According to r2SCAN+D3(BJ), tetragonal SnCdO2 [P4mm] (under an applied pressure of 3 GPa) has an a-axis lattice constant of 3.852 Å, a lattice constant c of 4.193 Å, a density ρ of 7.023 g/cm^3, a mean distance to the closest neighbouring atom of 2.171 Å, a d_min(Sn–first shell) of 2.150 Å and a maximum first-shell Sn–neighbour separation r_max of 2.150 Å.
According to DFT-LDA, cubic ZnIr4Zr [F-43m] (under an applied pressure of 3 GPa) has an a-axis lattice constant of 7.222 Å, a density ρ of 16.32 g/cm^3, a mean distance to the closest neighbouring atom of 2.693 Å, a d_min(Zn–first shell) of 2.993 Å, a maximum first-shell Zn–neighbour separation r_max of 3.127 Å and a relative volume change of -1.083 %.